First-principles data

amorphous InGaZnO4, O atom (bonded to 3 In and 1 Zn at 2.08 to 2.24 Å), defect-free, quenched sample 1 by r²SCAN (remark: such values missed their lab check; a learned potential made the glass) → ¹⁷O quadrupole coupling constant (C_Q) -1.92 MHz, ηQ 0.56